Relaxed structures from a DFT study of P substituting for Si at the coincidence interface of tetragonal WSi2(110) with Ta-terminated WC-type TaN(0001)

They can include metastable forms and reference structures, such as a clean host or a free molecule. Learned potentials proposed many of the starting structures, and made any amorphous part.

A periodic cell (N27PSi47Ta36W24), relaxed in r2SCAN with the first 30 atoms held:
135
Lattice="9.0291 0 0 4.4596 7.8509 0 -0.1231 0.2119 24.719" pbc="T T T"
Si 3.441 1.453 0.026
Si 12.507 6.702 0.018
N 5.983 5.327 20.612
N 1.55 2.692 20.703
N 4.555 2.67 20.68
N 7.56 2.696 20.681
N 3.017 5.288 20.718
N 9.033 5.284 20.68
N 4.517 7.924 20.723
N 7.547 7.917 20.694
N 10.522 7.92 20.73
Ta 7.423 4.5 22.035
Ta 6.108 1.781 22.132
Ta 4.52 4.399 22.071
Ta 9.045 6.99 22.148
Ta 6.052 7.072 22.096
Ta 3.102 1.817 22.225
Ta 9.1 1.89 22.154
Ta 10.508 4.349 22.18
Ta 12.052 7.009 22.234
Si 5.632 5.585 24.294
Si 10.167 2.918 24.442
Si 5.564 3.06 24.399
Si 10.132 5.704 24.447
Si 7.736 6.951 24.427
W 5.571 0.404 24.542
Si 7.836 1.638 24.463
W 3.317 4.338 24.533
W 1.064 0.369 24.561
W 7.966 4.25 24.55
Si 6.863 3.448 2.026
Si 4.59 4.752 2.047
Si 2.326 0.811 2.124
Si 6.855 0.831 2.063
W 4.608 2.149 2.083
W 9.118 2.125 2.089
Si 2.333 3.451 2.062
Si 9.099 4.747 2.053
W 6.837 6.053 2.072
W 11.333 6.06 2.096
Si 4.582 7.373 2.125
Si 9.073 7.368 2.064
Si 8 1.493 4.339
Si 10.226 2.786 4.343
W 3.459 4.1 4.346
W 7.974 4.099 4.347
Si 5.719 5.407 4.334
Si 7.945 6.705 4.329
W 1.229 0.17 4.365
W 5.741 0.175 4.352
Si 3.49 1.491 4.353
Si 5.724 2.79 4.355
Si 10.225 5.41 4.36
Si 12.456 6.708 4.359
Si 2.34 0.824 6.636
Si 6.867 0.828 6.609
W 4.599 2.138 6.625
W 9.119 2.138 6.629
Si 2.342 3.448 6.608
Si 6.864 3.449 6.625
Si 4.568 4.744 6.609
Si 9.088 4.745 6.624
W 6.829 6.064 6.604
W 11.351 6.058 6.631
Si 4.573 7.382 6.632
Si 9.094 7.378 6.613
Si 5.722 5.426 8.827
Si 7.933 6.702 8.841
W 1.231 0.184 8.897
W 5.76 0.172 8.886
Si 3.476 1.484 8.903
Si 8.004 1.492 8.942
Si 5.734 2.771 8.893
Si 10.239 2.797 8.911
W 3.476 4.102 8.925
W 7.967 4.113 8.88
Si 10.233 5.404 8.908
Si 12.473 6.739 8.907
Si 9.036 7.361 10.941
P 4.587 4.797 11.001
W 4.597 2.102 11.133
W 9.119 2.265 11.131
W 6.776 6.022 11.117
W 11.393 6.022 11.145
Si 2.381 3.404 11.232
Si 6.813 3.425 11.212
Si 9.049 4.848 11.248
Si 2.341 0.718 11.266
Si 6.889 0.759 11.299
Si 4.553 7.468 11.41
Ta 4.489 4.46 13.447
Ta 2.996 1.859 13.535
Ta 7.618 4.414 13.525
Ta 10.459 4.423 13.505
Ta 9.057 7.085 13.456
Ta 6.043 1.877 13.557
Ta 12 7.048 13.623
Ta 6.054 7.058 13.589
Ta 9.057 1.671 13.651
N 1.507 2.684 15.006
N 4.536 2.682 14.959
N 7.561 2.681 15.005
N 3.008 5.299 14.971
N 6.023 5.302 14.961
N 9.048 5.31 14.98
N 7.525 7.941 14.99
N 10.513 7.933 15.007
N 4.5 7.863 15.072
Ta 3.039 1.815 16.409
Ta 6.053 1.815 16.412
Ta 9.059 1.804 16.444
Ta 4.527 4.425 16.383
Ta 7.536 4.429 16.388
Ta 10.548 4.425 16.4
Ta 6.018 7.038 16.421
Ta 12.031 7.038 16.442
Ta 9.026 7.052 16.394
N 4.538 2.682 17.835
N 7.551 2.684 17.843
N 3.015 5.299 17.844
N 6.023 5.297 17.819
N 9.041 5.306 17.828
N 7.524 7.923 17.842
N 1.539 2.684 17.857
N 4.499 7.915 17.867
N 10.522 7.915 17.852
Ta 4.523 4.43 19.246
Ta 7.534 4.431 19.242
Ta 3.053 1.81 19.29
Ta 6.059 1.811 19.275
Ta 9.065 1.81 19.295
Ta 10.549 4.431 19.285
Ta 9.03 7.041 19.275
Ta 12.036 7.046 19.308
Ta 6.014 7.052 19.263

A periodic cell (N27PSi47Ta36W24), relaxed in r2SCAN with the first 30 atoms held:
135
Lattice="9.0291 0 0 4.4596 7.8509 0 -0.1231 0.2119 24.719" pbc="T T T"
Si 3.441 1.453 0.026
Si 12.507 6.702 0.018
N 5.983 5.327 20.612
N 1.55 2.692 20.703
N 4.555 2.67 20.68
N 7.56 2.696 20.681
N 3.017 5.288 20.718
N 9.033 5.284 20.68
N 4.517 7.924 20.723
N 7.547 7.917 20.694
N 10.522 7.92 20.73
Ta 7.423 4.5 22.035
Ta 6.108 1.781 22.132
Ta 4.52 4.399 22.071
Ta 9.045 6.99 22.148
Ta 6.052 7.072 22.096
Ta 3.102 1.817 22.225
Ta 9.1 1.89 22.154
Ta 10.508 4.349 22.18
Ta 12.052 7.009 22.234
Si 5.632 5.585 24.294
Si 10.167 2.918 24.442
Si 5.564 3.06 24.399
Si 10.132 5.704 24.447
Si 7.736 6.951 24.427
W 5.571 0.404 24.542
Si 7.836 1.638 24.463
W 3.317 4.338 24.533
W 1.064 0.369 24.561
W 7.966 4.25 24.55
Si 6.862 3.448 2.026
Si 4.589 4.751 2.048
Si 2.325 0.811 2.124
Si 6.854 0.831 2.064
W 4.607 2.149 2.083
W 9.116 2.124 2.09
Si 2.332 3.45 2.062
Si 9.098 4.746 2.054
W 6.836 6.053 2.072
W 11.332 6.06 2.096
Si 4.581 7.373 2.126
Si 9.072 7.368 2.064
Si 7.997 1.492 4.342
Si 10.223 2.785 4.342
W 3.457 4.1 4.346
W 7.971 4.098 4.348
Si 5.717 5.407 4.333
Si 7.943 6.704 4.332
W 1.226 0.17 4.365
W 5.739 0.175 4.352
Si 3.488 1.49 4.354
Si 5.722 2.789 4.355
Si 10.222 5.41 4.362
Si 12.454 6.708 4.359
Si 2.335 0.823 6.636
Si 6.863 0.827 6.614
W 4.601 2.13 6.627
W 9.112 2.136 6.631
Si 2.337 3.447 6.605
Si 6.859 3.447 6.628
Si 4.567 4.745 6.609
Si 9.082 4.743 6.625
W 6.825 6.063 6.604
W 11.344 6.067 6.633
Si 4.569 7.38 6.633
Si 9.094 7.379 6.617
Si 5.717 5.423 8.839
Si 7.929 6.703 8.829
W 1.228 0.181 8.896
W 5.737 0.161 8.934
Si 3.462 1.49 8.892
Si 8 1.494 8.945
Si 5.721 2.775 8.911
Si 10.237 2.797 8.913
W 3.454 4.092 8.879
W 7.96 4.113 8.882
Si 10.23 5.392 8.895
Si 12.467 6.729 8.923
Si 4.593 4.815 10.954
P 9.03 7.362 10.981
W 4.593 2.059 11.141
W 9.128 2.276 11.131
W 11.347 6.049 11.146
W 6.82 6.054 11.119
Si 2.442 3.442 11.246
Si 6.775 3.455 11.232
Si 9.055 4.822 11.231
Si 2.295 0.758 11.263
Si 6.955 0.8 11.311
Si 4.561 7.423 11.415
Ta 9.072 7.113 13.443
Ta 3.005 1.861 13.54
Ta 7.632 4.423 13.525
Ta 10.459 4.434 13.502
Ta 4.503 4.456 13.453
Ta 9.065 1.666 13.646
Ta 6.051 1.879 13.564
Ta 12.001 7.044 13.623
Ta 6.064 7.059 13.589
N 1.512 2.687 15.004
N 4.54 2.68 14.962
N 7.569 2.683 15.004
N 3.007 5.302 14.971
N 6.038 5.306 14.961
N 9.054 5.323 14.979
N 7.536 7.944 14.988
N 10.514 7.935 15.005
N 4.505 7.865 15.072
Ta 3.043 1.818 16.41
Ta 6.058 1.818 16.413
Ta 9.064 1.806 16.442
Ta 4.532 4.429 16.38
Ta 7.542 4.433 16.387
Ta 10.552 4.427 16.399
Ta 6.023 7.041 16.42
Ta 12.036 7.039 16.441
Ta 9.03 7.055 16.396
N 4.541 2.684 17.835
N 7.555 2.685 17.842
N 3.018 5.3 17.843
N 6.026 5.299 17.818
N 9.044 5.307 17.828
N 7.526 7.925 17.842
N 1.541 2.686 17.857
N 4.502 7.916 17.866
N 10.526 7.917 17.852
Ta 4.525 4.431 19.245
Ta 7.536 4.432 19.242
Ta 3.054 1.811 19.29
Ta 6.061 1.812 19.275
Ta 9.067 1.811 19.295
Ta 10.55 4.432 19.285
Ta 9.032 7.042 19.275
Ta 12.037 7.047 19.308
Ta 6.015 7.053 19.263

A periodic cell (N27PSi47Ta36W24), relaxed in r2SCAN with the first 30 atoms held:
135
Lattice="9.0291 0 0 4.4596 7.8509 0 -0.1231 0.2119 24.719" pbc="T T T"
Si 3.441 1.453 0.026
Si 12.507 6.702 0.018
N 5.983 5.327 20.612
N 1.55 2.692 20.703
N 4.555 2.67 20.68
N 7.56 2.696 20.681
N 3.017 5.288 20.718
N 9.033 5.284 20.68
N 4.517 7.924 20.723
N 7.547 7.917 20.694
N 10.522 7.92 20.73
Ta 7.423 4.5 22.035
Ta 6.108 1.781 22.132
Ta 4.52 4.399 22.071
Ta 9.045 6.99 22.148
Ta 6.052 7.072 22.096
Ta 3.102 1.817 22.225
Ta 9.1 1.89 22.154
Ta 10.508 4.349 22.18
Ta 12.052 7.009 22.234
Si 5.632 5.585 24.294
Si 10.167 2.918 24.442
Si 5.564 3.06 24.399
Si 10.132 5.704 24.447
Si 7.736 6.951 24.427
W 5.571 0.404 24.542
Si 7.836 1.638 24.463
W 3.317 4.338 24.533
W 1.064 0.369 24.561
W 7.966 4.25 24.55
Si 6.866 3.45 2.026
Si 4.594 4.754 2.048
Si 2.329 0.814 2.125
Si 6.858 0.834 2.063
W 9.121 2.128 2.089
W 4.611 2.151 2.081
Si 2.336 3.453 2.062
Si 9.103 4.749 2.052
W 6.841 6.055 2.071
W 11.336 6.062 2.095
Si 4.585 7.376 2.125
Si 9.076 7.371 2.065
W 5.747 0.18 4.349
Si 8.005 1.497 4.34
Si 10.231 2.791 4.342
W 3.466 4.105 4.343
W 7.978 4.104 4.347
Si 5.725 5.412 4.335
Si 7.95 6.71 4.331
W 1.235 0.175 4.364
Si 3.496 1.496 4.354
Si 5.73 2.794 4.355
Si 10.231 5.415 4.361
Si 12.463 6.714 4.356
Si 2.347 0.831 6.635
Si 6.877 0.835 6.613
W 4.61 2.141 6.625
W 9.128 2.141 6.624
Si 2.35 3.455 6.606
Si 6.872 3.454 6.629
Si 9.093 4.749 6.616
Si 4.58 4.753 6.609
W 6.836 6.075 6.607
W 11.357 6.07 6.626
Si 4.58 7.389 6.637
Si 9.103 7.386 6.613
Si 5.734 5.431 8.845
Si 7.947 6.718 8.84
W 1.235 0.195 8.916
W 5.777 0.179 8.891
Si 3.487 1.489 8.901
Si 8.016 1.512 8.947
Si 5.736 2.789 8.904
Si 10.254 2.805 8.902
W 3.466 4.107 8.885
W 7.978 4.122 8.868
Si 10.244 5.413 8.863
Si 12.483 6.735 8.929
Si 4.609 4.827 10.975
Si 9.056 7.39 10.953
W 4.603 2.097 11.136
W 9.137 2.342 11.132
W 6.873 6.025 11.11
Si 6.761 3.427 11.237
W 11.332 6.033 11.159
Si 2.334 0.736 11.264
Si 6.922 0.79 11.313
Si 2.473 3.433 11.25
P 9.049 4.846 11.273
Si 4.561 7.446 11.407
Ta 2.988 1.852 13.543
Ta 4.478 4.44 13.473
Ta 7.633 4.41 13.514
Ta 10.44 4.429 13.493
Ta 9.051 7.121 13.474
Ta 9.043 1.66 13.63
Ta 6.024 1.859 13.579
Ta 6.053 7.041 13.582
Ta 11.991 7.042 13.619
N 1.499 2.677 15.001
N 4.527 2.672 14.97
N 7.555 2.675 15
N 2.992 5.295 14.97
N 6.026 5.292 14.959
N 9.044 5.312 14.983
N 7.514 7.939 14.991
N 10.511 7.929 15.017
N 4.498 7.858 15.064
Ta 3.032 1.813 16.412
Ta 6.051 1.812 16.419
Ta 9.056 1.801 16.438
Ta 4.523 4.423 16.383
Ta 7.534 4.427 16.386
Ta 10.543 4.422 16.398
Ta 6.014 7.034 16.419
Ta 9.022 7.049 16.4
Ta 12.029 7.034 16.441
N 4.535 2.68 17.837
N 7.55 2.682 17.842
N 3.012 5.296 17.844
N 6.021 5.295 17.818
N 9.038 5.303 17.827
N 7.52 7.92 17.843
N 1.535 2.682 17.855
N 4.497 7.913 17.864
N 10.521 7.912 17.855
Ta 4.522 4.429 19.246
Ta 7.533 4.43 19.242
Ta 3.051 1.809 19.291
Ta 6.058 1.81 19.276
Ta 9.063 1.809 19.294
Ta 10.547 4.43 19.284
Ta 9.029 7.04 19.277
Ta 12.034 7.045 19.308
Ta 6.012 7.051 19.262

A periodic cell (N27PSi47Ta36W24), relaxed in r2SCAN with the first 30 atoms held:
135
Lattice="9.0291 0 0 4.4596 7.8509 0 -0.1231 0.2119 24.719" pbc="T T T"
Si 3.441 1.453 0.026
Si 12.507 6.702 0.018
N 5.983 5.327 20.612
N 1.55 2.692 20.703
N 4.555 2.67 20.68
N 7.56 2.696 20.681
N 3.017 5.288 20.718
N 9.033 5.284 20.68
N 4.517 7.924 20.723
N 7.547 7.917 20.694
N 10.522 7.92 20.73
Ta 7.423 4.5 22.035
Ta 6.108 1.781 22.132
Ta 4.52 4.399 22.071
Ta 9.045 6.99 22.148
Ta 6.052 7.072 22.096
Ta 3.102 1.817 22.225
Ta 9.1 1.89 22.154
Ta 10.508 4.349 22.18
Ta 12.052 7.009 22.234
Si 5.632 5.585 24.294
Si 10.167 2.918 24.442
Si 5.564 3.06 24.399
Si 10.132 5.704 24.447
Si 7.736 6.951 24.427
W 5.571 0.404 24.542
Si 7.836 1.638 24.463
W 3.317 4.338 24.533
W 1.064 0.369 24.561
W 7.966 4.25 24.55
Si 6.871 3.457 2.025
Si 4.599 4.761 2.047
Si 2.334 0.821 2.124
Si 6.864 0.84 2.061
W 9.127 2.134 2.087
W 4.617 2.158 2.079
Si 2.342 3.46 2.062
Si 9.109 4.756 2.051
W 6.846 6.062 2.07
W 11.341 6.069 2.095
Si 4.591 7.383 2.124
Si 9.082 7.377 2.065
W 5.758 0.193 4.347
Si 3.506 1.508 4.35
Si 8.017 1.511 4.338
Si 10.243 2.804 4.34
W 3.477 4.118 4.341
W 7.991 4.117 4.344
Si 5.736 5.425 4.334
Si 7.961 6.723 4.329
W 1.246 0.187 4.363
Si 5.741 2.807 4.351
Si 10.242 5.428 4.36
Si 12.473 6.726 4.358
Si 2.364 0.851 6.636
Si 6.893 0.853 6.605
W 4.625 2.16 6.615
W 9.143 2.165 6.621
Si 2.367 3.473 6.61
Si 6.891 3.475 6.619
Si 4.595 4.771 6.605
Si 9.115 4.772 6.613
W 6.855 6.09 6.604
W 11.375 6.089 6.628
Si 4.597 7.408 6.633
Si 9.119 7.406 6.615
Si 5.741 5.463 8.838
Si 7.97 6.738 8.841
W 1.264 0.223 8.906
W 5.793 0.211 8.881
Si 3.507 1.518 8.909
Si 8.04 1.518 8.93
Si 5.754 2.808 8.856
Si 10.269 2.832 8.908
W 3.489 4.124 8.885
W 7.989 4.138 8.881
Si 10.261 5.44 8.902
Si 12.507 6.76 8.923
Si 9.083 7.42 10.95
Si 4.622 4.856 10.995
W 4.669 2.162 11.132
W 9.132 2.333 11.125
W 6.853 6.055 11.089
W 11.392 6.075 11.145
Si 2.471 3.471 11.25
P 6.878 3.505 11.167
Si 9.119 4.907 11.239
Si 2.378 0.755 11.254
Si 6.954 0.807 11.338
Si 4.583 7.474 11.407
Ta 2.974 1.847 13.529
Ta 4.45 4.433 13.492
Ta 7.592 4.366 13.492
Ta 10.439 4.412 13.506
Ta 9.043 7.041 13.47
Ta 9.022 1.651 13.632
Ta 5.991 1.836 13.586
Ta 6.052 7.023 13.578
Ta 11.985 7.032 13.63
N 1.484 2.662 14.998
N 4.508 2.658 14.976
N 7.539 2.657 15.008
N 2.978 5.285 14.984
N 6.004 5.279 14.963
N 9.023 5.285 14.971
N 7.502 7.921 14.985
N 10.492 7.907 15.019
N 4.486 7.849 15.069
Ta 3.021 1.799 16.409
Ta 6.038 1.797 16.421
Ta 9.044 1.789 16.439
Ta 4.511 4.411 16.389
Ta 7.519 4.412 16.383
Ta 10.531 4.408 16.4
Ta 6.004 7.022 16.419
Ta 9.008 7.035 16.398
Ta 12.016 7.024 16.446
N 4.526 2.671 17.84
N 7.541 2.674 17.843
N 3.003 5.288 17.848
N 6.014 5.286 17.819
N 9.028 5.294 17.827
N 7.513 7.912 17.842
N 1.527 2.673 17.856
N 4.49 7.904 17.867
N 10.512 7.904 17.858
Ta 4.517 4.425 19.248
Ta 7.528 4.425 19.241
Ta 3.046 1.804 19.29
Ta 6.054 1.806 19.277
Ta 9.059 1.805 19.294
Ta 10.542 4.425 19.285
Ta 6.008 7.047 19.262
Ta 9.024 7.035 19.276
Ta 12.03 7.04 19.31

A periodic cell (N27PSi47Ta36W24), relaxed in r2SCAN with the first 30 atoms held:
135
Lattice="9.0291 0 0 4.4596 7.8509 0 -0.1231 0.2119 24.719" pbc="T T T"
Si 3.441 1.453 0.026
Si 12.507 6.702 0.018
N 5.983 5.327 20.612
N 1.55 2.692 20.703
N 4.555 2.67 20.68
N 7.56 2.696 20.681
N 3.017 5.288 20.718
N 9.033 5.284 20.68
N 4.517 7.924 20.723
N 7.547 7.917 20.694
N 10.522 7.92 20.73
Ta 7.423 4.5 22.035
Ta 6.108 1.781 22.132
Ta 4.52 4.399 22.071
Ta 9.045 6.99 22.148
Ta 6.052 7.072 22.096
Ta 3.102 1.817 22.225
Ta 9.1 1.89 22.154
Ta 10.508 4.349 22.18
Ta 12.052 7.009 22.234
Si 5.632 5.585 24.294
Si 10.167 2.918 24.442
Si 5.564 3.06 24.399
Si 10.132 5.704 24.447
Si 7.736 6.951 24.427
W 5.571 0.404 24.542
Si 7.836 1.638 24.463
W 3.317 4.338 24.533
W 1.064 0.369 24.561
W 7.966 4.25 24.55
Si 6.865 3.448 2.024
Si 4.593 4.752 2.046
Si 2.328 0.811 2.123
Si 6.857 0.831 2.062
W 4.61 2.15 2.082
W 9.12 2.125 2.09
Si 2.336 3.451 2.061
Si 9.102 4.747 2.051
W 6.84 6.053 2.074
W 11.335 6.06 2.095
Si 4.585 7.374 2.124
Si 9.075 7.368 2.061
W 5.744 0.175 4.346
Si 8.006 1.495 4.337
Si 10.23 2.787 4.337
W 3.464 4.101 4.346
W 7.98 4.098 4.348
Si 5.724 5.408 4.333
Si 7.949 6.706 4.33
W 1.232 0.174 4.365
Si 3.494 1.491 4.352
Si 5.728 2.79 4.351
Si 10.229 5.411 4.36
Si 12.459 6.709 4.356
Si 2.343 0.827 6.636
Si 6.865 0.825 6.578
W 4.609 2.134 6.621
W 9.11 2.131 6.647
Si 2.347 3.45 6.604
Si 6.863 3.455 6.619
Si 4.578 4.747 6.608
Si 9.092 4.743 6.622
W 6.838 6.067 6.607
W 11.354 6.066 6.627
Si 4.581 7.375 6.624
Si 9.102 7.381 6.62
Si 5.736 5.431 8.844
Si 7.946 6.708 8.842
W 1.218 0.204 8.887
W 5.791 0.19 8.88
Si 3.492 1.476 8.901
P 8.042 1.512 8.934
Si 5.718 2.8 8.907
Si 10.29 2.827 8.909
W 3.471 4.099 8.873
W 7.978 4.087 8.87
Si 10.234 5.418 8.905
Si 12.49 6.705 8.919
Si 9.058 7.358 10.932
Si 4.606 4.804 10.961
W 4.607 2.088 11.138
W 9.124 2.26 11.079
W 6.817 6.042 11.105
W 11.371 6.041 11.145
Si 2.438 3.439 11.247
Si 6.791 3.444 11.243
Si 9.056 4.839 11.242
Si 2.341 0.725 11.261
Si 6.909 0.767 11.358
Si 4.556 7.432 11.423
Ta 2.99 1.856 13.537
Ta 7.621 4.415 13.531
Ta 10.452 4.426 13.505
Ta 4.49 4.454 13.464
Ta 9.056 7.088 13.459
Ta 9.04 1.673 13.627
Ta 6.024 1.869 13.581
Ta 11.989 7.041 13.63
Ta 6.055 7.059 13.588
N 1.499 2.681 15.002
N 4.525 2.677 14.967
N 7.554 2.679 15.007
N 2.998 5.299 14.976
N 6.028 5.304 14.964
N 9.046 5.312 14.984
N 7.518 7.942 14.99
N 10.508 7.932 15.015
N 4.496 7.869 15.066
Ta 3.034 1.815 16.41
Ta 6.05 1.815 16.419
Ta 9.056 1.805 16.439
Ta 4.523 4.427 16.383
Ta 7.533 4.43 16.391
Ta 10.544 4.424 16.401
Ta 6.015 7.039 16.421
Ta 12.029 7.038 16.445
Ta 9.022 7.052 16.398
N 4.535 2.683 17.837
N 7.55 2.683 17.844
N 3.013 5.298 17.845
N 6.021 5.297 17.82
N 9.039 5.306 17.829
N 7.521 7.923 17.843
N 1.535 2.684 17.856
N 4.497 7.915 17.866
N 10.52 7.915 17.855
Ta 4.522 4.431 19.247
Ta 7.533 4.431 19.243
Ta 3.051 1.81 19.291
Ta 6.058 1.812 19.277
Ta 9.064 1.81 19.294
Ta 10.547 4.431 19.285
Ta 9.029 7.041 19.277
Ta 12.035 7.046 19.309
Ta 6.012 7.052 19.263

A periodic cell (N27PSi47Ta36W24), relaxed in r2SCAN with the first 30 atoms held:
135
Lattice="9.0291 0 0 4.4596 7.8509 0 -0.1231 0.2119 24.719" pbc="T T T"
Si 3.441 1.453 0.026
Si 12.507 6.702 0.018
N 5.983 5.327 20.612
N 1.55 2.692 20.703
N 4.555 2.67 20.68
N 7.56 2.696 20.681
N 3.017 5.288 20.718
N 9.033 5.284 20.68
N 4.517 7.924 20.723
N 7.547 7.917 20.694
N 10.522 7.92 20.73
Ta 7.423 4.5 22.035
Ta 6.108 1.781 22.132
Ta 4.52 4.399 22.071
Ta 9.045 6.99 22.148
Ta 6.052 7.072 22.096
Ta 3.102 1.817 22.225
Ta 9.1 1.89 22.154
Ta 10.508 4.349 22.18
Ta 12.052 7.009 22.234
Si 5.632 5.585 24.294
Si 10.167 2.918 24.442
Si 5.564 3.06 24.399
Si 10.132 5.704 24.447
Si 7.736 6.951 24.427
W 5.571 0.404 24.542
Si 7.836 1.638 24.463
W 3.317 4.338 24.533
W 1.064 0.369 24.561
W 7.966 4.25 24.55
Si 6.864 3.45 2.024
Si 4.592 4.754 2.044
Si 2.327 0.813 2.123
Si 6.856 0.832 2.062
W 9.119 2.126 2.091
W 4.609 2.15 2.083
Si 2.334 3.452 2.061
Si 9.101 4.748 2.051
W 6.839 6.055 2.074
W 11.334 6.062 2.096
Si 4.583 7.375 2.124
Si 9.075 7.37 2.063
Si 8.001 1.496 4.336
Si 10.225 2.788 4.34
W 3.463 4.104 4.34
W 7.976 4.099 4.348
Si 5.721 5.41 4.334
Si 7.946 6.708 4.329
W 1.229 0.175 4.366
W 5.743 0.179 4.353
Si 3.493 1.495 4.35
Si 5.726 2.794 4.353
Si 10.228 5.414 4.358
Si 12.459 6.712 4.358
Si 2.349 0.823 6.628
Si 6.871 0.833 6.61
W 4.604 2.141 6.622
W 9.134 2.15 6.649
Si 2.351 3.457 6.575
Si 6.87 3.452 6.625
Si 4.572 4.75 6.612
Si 9.088 4.758 6.614
W 6.829 6.068 6.607
W 11.353 6.066 6.628
Si 4.576 7.39 6.633
Si 9.097 7.383 6.615
Si 5.72 5.427 8.84
Si 7.928 6.706 8.843
W 1.231 0.223 8.889
W 5.758 0.177 8.881
Si 3.497 1.469 8.902
Si 7.969 1.478 8.95
Si 5.724 2.793 8.902
P 10.221 2.793 8.906
W 3.438 4.086 8.874
W 7.995 4.102 8.87
Si 10.225 5.435 8.905
Si 12.481 6.724 8.919
Si 4.602 4.805 10.948
Si 9.045 7.366 10.943
W 4.603 2.096 11.134
W 9.149 2.284 11.089
W 6.803 6.044 11.105
W 11.366 6.041 11.144
Si 6.798 3.445 11.232
Si 2.339 0.731 11.274
Si 6.918 0.783 11.321
Si 2.47 3.456 11.293
Si 9.049 4.856 11.254
Si 4.56 7.438 11.421
Ta 2.994 1.85 13.545
Ta 7.617 4.411 13.531
Ta 10.449 4.429 13.512
Ta 4.488 4.455 13.458
Ta 9.053 7.078 13.465
Ta 9.047 1.669 13.627
Ta 6.027 1.867 13.57
Ta 11.991 7.046 13.624
Ta 6.056 7.056 13.589
N 1.502 2.68 15.002
N 4.529 2.675 14.965
N 7.557 2.677 15.004
N 2.998 5.299 14.974
N 6.027 5.301 14.964
N 9.044 5.311 14.986
N 7.52 7.939 14.993
N 10.509 7.93 15.013
N 4.497 7.865 15.066
Ta 3.035 1.814 16.412
Ta 6.051 1.813 16.416
Ta 9.057 1.803 16.438
Ta 4.524 4.426 16.381
Ta 7.533 4.428 16.391
Ta 10.545 4.423 16.402
Ta 6.015 7.037 16.422
Ta 12.03 7.037 16.443
Ta 9.023 7.051 16.399
N 4.536 2.682 17.836
N 7.55 2.682 17.843
N 3.014 5.298 17.845
N 6.021 5.296 17.82
N 9.039 5.305 17.83
N 7.522 7.922 17.844
N 1.536 2.683 17.857
N 4.498 7.914 17.866
N 10.521 7.914 17.855
Ta 4.522 4.43 19.246
Ta 7.533 4.431 19.243
Ta 3.051 1.81 19.291
Ta 6.059 1.811 19.276
Ta 9.064 1.81 19.294
Ta 10.547 4.43 19.286
Ta 9.029 7.041 19.277
Ta 12.035 7.046 19.308
Ta 6.013 7.052 19.263

A periodic cell (N27PSi47Ta36W24), relaxed in r2SCAN with the first 30 atoms held:
135
Lattice="9.0291 0 0 4.4596 7.8509 0 -0.1231 0.2119 24.719" pbc="T T T"
Si 3.441 1.453 0.026
Si 12.507 6.702 0.018
N 5.983 5.327 20.612
N 1.55 2.692 20.703
N 4.555 2.67 20.68
N 7.56 2.696 20.681
N 3.017 5.288 20.718
N 9.033 5.284 20.68
N 4.517 7.924 20.723
N 7.547 7.917 20.694
N 10.522 7.92 20.73
Ta 7.423 4.5 22.035
Ta 6.108 1.781 22.132
Ta 4.52 4.399 22.071
Ta 9.045 6.99 22.148
Ta 6.052 7.072 22.096
Ta 3.102 1.817 22.225
Ta 9.1 1.89 22.154
Ta 10.508 4.349 22.18
Ta 12.052 7.009 22.234
Si 5.632 5.585 24.294
Si 10.167 2.918 24.442
Si 5.564 3.06 24.399
Si 10.132 5.704 24.447
Si 7.736 6.951 24.427
W 5.571 0.404 24.542
Si 7.836 1.638 24.463
W 3.317 4.338 24.533
W 1.064 0.369 24.561
W 7.966 4.25 24.55
Si 6.851 3.455 2.025
Si 4.578 4.758 2.049
Si 2.313 0.819 2.123
Si 6.843 0.838 2.062
W 9.105 2.131 2.088
W 4.596 2.156 2.083
Si 2.321 3.458 2.06
Si 9.086 4.754 2.054
W 6.824 6.06 2.071
W 11.32 6.067 2.094
Si 4.569 7.381 2.125
Si 9.06 7.375 2.064
W 5.716 0.188 4.349
Si 7.976 1.506 4.338
Si 10.202 2.8 4.338
W 3.436 4.114 4.345
W 7.949 4.113 4.346
Si 5.696 5.42 4.334
Si 7.92 6.718 4.331
W 1.205 0.183 4.364
Si 3.466 1.505 4.352
Si 5.7 2.803 4.354
Si 10.201 5.423 4.359
Si 12.431 6.723 4.358
Si 2.303 0.846 6.635
Si 6.827 0.846 6.608
W 4.566 2.152 6.623
W 9.082 2.156 6.621
Si 2.304 3.468 6.607
Si 6.828 3.468 6.625
Si 4.535 4.764 6.609
Si 9.054 4.762 6.623
W 6.794 6.084 6.611
W 11.312 6.084 6.628
Si 4.538 7.401 6.629
Si 9.059 7.397 6.612
Si 5.676 5.448 8.847
Si 7.888 6.729 8.844
W 1.18 0.216 8.899
W 5.723 0.205 8.905
Si 3.428 1.505 8.899
Si 7.963 1.523 8.893
Si 5.676 2.809 8.901
Si 10.191 2.825 8.921
W 3.403 4.118 8.884
W 7.926 4.131 8.878
Si 10.184 5.433 8.905
Si 12.434 6.748 8.907
Si 4.53 4.84 10.96
Si 8.955 7.388 10.959
W 4.546 2.115 11.124
W 9.012 2.281 11.136
W 6.755 6.065 11.117
W 11.313 6.099 11.144
Si 2.37 3.433 11.235
Si 6.716 3.518 11.217
Si 2.253 0.777 11.283
P 6.853 0.774 11.291
Si 9.016 4.861 11.251
Si 4.539 7.439 11.41
Ta 6.142 1.844 13.509
Ta 4.542 4.448 13.46
Ta 7.638 4.404 13.533
Ta 10.475 4.413 13.505
Ta 9.046 7.035 13.477
Ta 9.129 1.662 13.649
Ta 3.08 1.862 13.551
Ta 12.014 7.038 13.621
Ta 6.079 7.053 13.599
N 1.548 2.682 15.01
N 4.576 2.664 14.951
N 7.597 2.665 15.002
N 3.03 5.299 14.967
N 6.056 5.292 14.968
N 9.063 5.301 14.986
N 7.554 7.932 15.002
N 10.545 7.922 14.997
N 4.529 7.856 15.075
Ta 3.063 1.808 16.413
Ta 6.076 1.807 16.4
Ta 9.084 1.798 16.444
Ta 4.55 4.418 16.379
Ta 7.557 4.419 16.391
Ta 10.57 4.42 16.402
Ta 6.039 7.032 16.427
Ta 9.047 7.046 16.399
Ta 12.052 7.031 16.441
N 4.556 2.677 17.832
N 7.566 2.677 17.841
N 3.03 5.293 17.843
N 6.037 5.291 17.82
N 9.056 5.3 17.83
N 7.539 7.92 17.847
N 1.555 2.68 17.858
N 4.514 7.911 17.868
N 10.538 7.912 17.85
Ta 4.532 4.427 19.245
Ta 7.542 4.428 19.243
Ta 3.061 1.808 19.291
Ta 6.068 1.809 19.272
Ta 9.072 1.808 19.295
Ta 10.556 4.429 19.286
Ta 6.022 7.05 19.264
Ta 9.038 7.039 19.277
Ta 12.043 7.044 19.308
